Within optB88-vdW//r²SCAN+rVV10, the reaction [C4H12NSi]* + Ru(tmm)(CO)3 → [C4H12NSi]Ru(tmm)(CO)2* + CO (Ru(tmm)(CO)3 = tricarbonyl(trimethylenemethane)ruthenium) at a full inhibitor layer of bis(dimethylamino)dimethylsilane (bound by SiMe2(NMe2)2 + H* → SiC4H12N* + C2H7N; 1.4 per nm²) on Cu2O(100) model of the Cu native oxide, with 5.6 bridging OH sites per nm² (surface cell area 1.43 nm²) (remark: not checked against measurements; an unconfirmed saddle) is found to have a transition-state energy relative to the separated reactants of 1.33 eV and an activation energy from the adsorbed state of 2.09 eV.
An ordered monolayer of the phosphonic acid C4H11O3P (R-PO(OH)2 → RPO3* + H2, R = butyl) on Mo(110) (clean surface) (molecular coverage 4.77 nm⁻², 1 per periodic cell) was studied in r²SCAN+rVV10 on rev-vdW-DF2 geometries (remark: this kind of calculation missed its lab check; such changes were mostly too negative), where its work function shift ΔΦ on coating equals -1.30 eV.
antipolar orthorhombic (Pbca) Hf0.5Zr0.5O2 with Ce on 6.25% of the cation sites (clamped to the polar phase's (001) plane at 0% biaxial strain, in its own lowest orientation, one quasi-random Hf15Zr15Ce2O64 cell) was studied in HSE06 on r²SCAN+rVV10 geometries (remark: not checked against measurements), where its total energy relative to the ferroelectric orthorhombic (Pca2_1) film equals -4.6 meV per formula unit.
w-AlN:Gd with Gd at 16.7% of cation sites ((0001) film, -2% epitaxial strain, one Al40Gd8N48 SQS supercell, single-domain state) was studied in r²SCAN+rVV10 (remark: this method missed its lab check), where its piezoelectric charge constant d33,f of a clamped film, perpendicular to the film plane equals 3.52 pm/V.
Within RPBE, Co grown pseudomorphically on Ni(110) (remark: the same calculation in r2SCAN+rVV10 missed its lab check on wetting) is found to have an energy per atom to add ML 1, referenced to strain-free bulk metal (negative if wetting) of 0.10 eV, a ΔEf (ML 2) per atom vs. unstrained bulk metal of 0.03 eV, a ΔEf (ML 3) per atom vs. unstrained bulk metal of -0.02 eV, a γ(1 ML/substrate) − γ(bare substrate), with μ_metal = E_bulk of 0.17 J/m^2, a per-atom atomization energy of the first adsorbed monolayer, to free atoms and the bare substrate of 4.25 eV and a ΔE_bury per atom (first ML beneath one substrate layer) of -0.13 eV.
Within DFT-r2SCAN, an O atom (bonded to 3 In; 3.46 Å from the defect) at an O vacancy (charge 0; the missing O was bonded to 1 In, 2 Ga and 1 Zn; nearest metals Ga at 1.6 Å, In at 1.7 Å, Ga at 2.1 Å, Zn at 2.5 Å and Zn at 3.6 Å) in amorphous In-Ga-Zn oxide (In:Ga:Zn = 1:2:1) (remark: such values missed their lab check; a learned potential made the glass) is found to have a C_Q (e²qQ/h) of ¹⁷O of 5.91 MHz and a η (EFG) of 0.17.
Within HSE06-D3(BJ)//r²SCAN+rVV10 with a ωB97M-V cluster correction, the etch step (*O)2SiF2 + HCl(g) → (*O)SiClF2 + *OH (HCl breaking the Si-O back bond) on a-SiO2 surface at a coverage of 4.1 F nm⁻² (attack on the 1.61 Å bond of the Si with pre-reaction bonds to F (1.56, 1.58 Å) and O (1.60, 1.61 Å), in a cell of 1.45 nm²) (remark: not checked against measurements; one patch of a glass that a learned potential made; one site of one small amorphous model; the surface is metastable, as it has a lower form) is found to have a binding energy of the reactant to the surface (negative if bound) of -0.30 eV and an energy of the product state with respect to the non-interacting reactants of 0.23 eV.
Within r²SCAN-D4/SMD//B3LYP-D4, the aqueous oxidation of the Ge-Si bond of Ge(SiH3)3-SiH3 (a cluster model of SiGe) by HO2⁻ (3 further explicit waters, etchant at 1 mol/L, multistep oxidation) (remark: this method missed its lab check; no saddle was found, so a constrained structure stands in for it) is found to have a ΔG of TS2 vs. separated reactants (Ge–Si cleavage, 25 °C) of 11.3 kJ mol⁻¹.
Within rev-vdW-DF2//r²SCAN+rVV10, the etch step (*Ge)2(*SiH)GeF + HF(g) → (*Ge)2GeF2 + *SiH2 (HF breaking the Ge-Si dimer bond) on Si0.5Ge0.5(100)(2×1) with one H per dimer atom (1.22 nm² supercell) (remark: not checked against measurements; one random arrangement of the alloy) is found to have an initial-state adsorption energy E_ads (negative values indicate binding) of -0.42 eV and a reaction energy ΔEr from the isolated reactants to the product of -0.69 eV.
Within DFT-r2SCAN, interstitial F at the coincidence interface of RuAl(110) with Ta-terminated WC-type TaN(0001) (Γ = 1/1.51 atoms/nm², 6:10 interface supercell, twisted by 24.7°, TaN lattice strained 1.6% and -0.5%) (remark: not checked against measurements; an idealized interface, with no sites tried inside the TaN; its electronic state is unsure; the host has moments that may be an artifact; the conductor would break within itself first) is found to have a fracture-surface segregation energy of an interstitial solute relative to bulk RuAl, solute on the TaN side (negative if bound) of -6.03 eV.
Within transition-state theory on r²SCAN+rVV10, the reaction thiophene → C4H4S* (with its ring open) on bare TiN(100) (1.16 nm² cell, gas at 10 Pa) (remark: this method missed its lab check on sticking probabilities; the product can fall back, so it assumes a further step that takes 1 s) is found to have a log10 of the net turnover frequency in s⁻¹ at 150 °C, neglecting competing reactions of -3.8, a log10 of the net turnover frequency in s⁻¹ at 250 °C, neglecting competing reactions of -4.7, a log10 of the net turnover frequency in s⁻¹ at 350 °C, neglecting competing reactions of -6.0 and a log10 of the net turnover frequency in s⁻¹ at 450 °C, neglecting competing reactions of -7.0.
Within PBE0-D3(BJ)//ωB97X-D3(BJ), gas-phase WHCl fragmenting into WCl and atomic hydrogen (remark: not checked against measurements) is found to have a bond dissociation energy at 0 K of 2.89 eV.
Within rev-vdW-DF2//r²SCAN+rVV10, the reaction Cl(g) → Cl(surface) on Si(111) terminated with 1 ML Cl (one per top Si atom) and carrying an extra 3.5 Cl/nm² (1.15 nm² supercell) (remark: r2SCAN+rVV10 missed its lab check on metals; a rebuilt layer, which a real surface needn't reach) is found to have an average reaction energy from zero to this coverage of -2.20 eV.
initially bare monoclinic HfO2(-111), after replacing 0.8 O per nm² by S (1.31 nm² cell) was studied in r²SCAN+rVV10, where its highest occupied state of the slab's upper half relative to the vacuum level equals -6.93 eV and its E_CBM − E_vac for the slab's top half equals -2.64 eV.
A Ga atom (bonded to 4 O; 2.79 Å from the defect) at an O vacancy holding one H (charge -1; as H on metal; the missing O was bonded to 1 In, 1 Ga and 1 Zn; nearest metals Ga at 1.8 Å, Zn at 1.9 Å, In at 2.6 Å, Ga at 2.8 Å and Ga at 3.4 Å) in low-density amorphous InGaZnO4 (5.53 g/cm³) was studied in DFT-r2SCAN (remark: such values missed their lab check; a learned potential made the glass; metals trap two of the electrons, and in HSE06 such forms are almost never as stable as charge +1), where its ⁷¹Ga C_Q equals -16.1 MHz and its η (EFG) equals 0.51.
CCHCHC(C)C/Ru(0001) was studied in rev-vdW-DF2, where its adsorbate net charge from Bader charge analysis equals -1.45 e, its ΔΦ (after minus before adsorption) at one adsorbate per 1.02 nm² equals -0.34 eV and its highest harmonic vibrational frequency of the adsorbate equals 3045 1/cm.
Within PBE0-D3(BJ)/SMD//B3LYP-D4, acid attack by aqueous H3O⁺ on the silicon nitride model cluster Si(NH2)2F-NHSiH3 with hydrolysis of its Si–N bond (6 additional explicit water molecules, 1 M etchant, associative mechanism) (remark: this method missed its lab check; the change with temperature is unreliable; probably overstates the barrier, as another protonated group would leave first; ωB97M-V's Si-N barriers are far below those from measured etch rates) is found to have a log10 k (Eyring, per bond, k in s⁻¹, 80 °C, 1 M etchant) of 8.6 and a log10 k (Eyring, per bond, k in s⁻¹, 160 °C, 1 M etchant) of 7.9.
the elementary step CCCC(ads) → CCC(ads) + C(ads) on tetragonal WSi2(112) with Si termination was studied in optB88-vdW//rev-vdW-DF2 (remark: not checked against measurements; the surface itself rearranges), where its reaction energy with each species adsorbed separately equals 0.14 eV.
Within rev-vdW-DF2, atomic O adsorbed on Mo/N-terminated β-Mo2N(001) (remark: this method missed its lab check) is found to have a formation energy relative to H2O(g) and H2(g) of -0.90 eV.
fluorite-type Al2Pt was studied in DFT-HSE06 (remark: not checked against measurements), where its G/A (ballistic) across (001) equals 0.932 ×10¹⁵ S/m², its G/A (ballistic) across (110) equals 0.902 ×10¹⁵ S/m², its G/A (ballistic) across (111) equals 0.935 ×10¹⁵ S/m² and its direction-averaged specific Sharvin conductance equals 0.922 ×10¹⁵ S/m².
Within DFT-HSE06, P42/nmc-phase Hf0.5Zr0.5O2 whose cation sites are 9.38% Cd and whose O sites are 4.69% vacant, the vacancies compensating the dopant (stress-free, Zr15Hf14Cd3O61 SQS supercell, one configuration) (remark: the same calculation in r2SCAN+rVV10 missed its lab check; the tetragonal cell is distorted, and is tetragonal only on average; the cell is held, and may deform if free) is found to have a mean static relative permittivity at constant strain of 30.3, a lowest principal low-frequency permittivity at constant strain, electronic plus ionic of 24.1, a middle principal static relative permittivity at fixed strain of 30.6 and a maximum principal static dielectric constant, strain-clamped of 36.3.
an isolated neutral Li–Zr atom pair (zero of energy at infinitely separated atoms, lowest electronic state obtained) was studied in scalar-relativistic PBE0 (remark: not checked against measurements), where its interaction energy at a separation of 1.4 Å equals 5.660 eV, its interaction energy at a separation of 1.5 Å equals 3.915 eV, its interaction energy at a separation of 1.6 Å equals 2.793 eV, its interaction energy at a separation of 1.8 Å equals 1.386 eV, its interaction energy at a separation of 2 Å equals 0.366 eV and its interaction energy at a separation of 2.2 Å equals -0.256 eV.
Within scalar-relativistic MP2, an isolated neutral Cr–Ir atom pair (zero of energy at infinitely separated atoms, lowest electronic state obtained) (remark: not checked against measurements; lacks spin-orbit coupling, which matters here; less sure, as one determinant describes the pair poorly) is found to have an interaction energy at a separation of 2 Å of -1.346 eV.
Within ωB97M-V//ωB97X-D3(BJ), the gas-phase ligand-exchange reaction MoF6 + Al(CH3)3 → Mo(CH3)F5 + Al(CH3)2F is found to have an Eckart tunnelling correction κ for the highest-energy TS at 100 °C of 1, an Eckart tunnelling correction κ for the highest-energy TS at 200 °C of 1, an Eckart tunnelling correction κ for the highest-energy TS at 300 °C of 1 and an Eckart tunnelling correction κ for the highest-energy TS at 400 °C of 1.